First-principles data

Compound & Symmetry & System & Method & γ$_{surf}$ [J m-2] \\
\hline
(112) ordered ZrCoGa$_{1.5}$Al$_{3.5}$ surface & Cmm2 & spin polarization neglected & r²SCAN & 1.56 \\
Ta10Ge6Si & P-31m & (10-10) surface & r²SCAN & 1.95 \\